First-principles data

monoclinic gallium sesquioxide, Ag substitutional on Ga (AgGa), charge 0, spin 1, on the Ga site with 6 O at a mean 2.00 Å, about Cs symmetry, nucleus: Ga with 6 O at 1.93 to 2.06 Å, 3.08 Å from the atom with the most spin, mean of 2 alike; DD-PBE0 on HSE06 geometries (remark: the isotropic part lacks core polarization); A_iso(⁶⁹Ga): -20.1 MHz; dipolar hyperfine coupling T(⁶⁹Ga) (A∥ = A_iso + 2T): 0.29 MHz